First-principles data

| Formula | Symmetry | Case | Theory | Computed band gap [eV] |
|---|---|---|---|---|
| PtPd5 | C2/m | (010) surface, 8.2 Å film | r²SCAN+SOC | 0.00 |
| Ba2HfZrS6 | P4mm | - | M08-SO | 3.52 |
| Ag2HgGeO2Te2 | C2 | - | hybrid DFT (HSE06) | 0.60 |
| Sr2Pd2CuGe3 | Pm | - | hybrid DFT (HSE06) | 0.00 |
| Ru3Rh | Imm2 | - | r²SCAN+SOC | 0.00 |
| TaNbSn | I4mm | - | r²SCAN+SOC | 0.00 |
| Ca2Zn3Al | P63/mmc | - | DFT (r2SCAN) | 0.00 |
| Ag2In3 | C2/m | (100) facet, 9.0 Å film | HSEsol | 0.00 |
| Sc4AlAs3Se3 | Pmm2 | - | RS-DDH | 2.24 |
| K2CdSbH | P21/m | (010) facet, 4.8 Å film | hybrid DFT (HSE06) | 2.02 |
| Mg8SiSn3 | Pm-3m | - | GW (G₀W₀@r²SCAN) | 0.36 |
| MgHgO2 | R-3m | - | DFT (LDA) | 1.85 |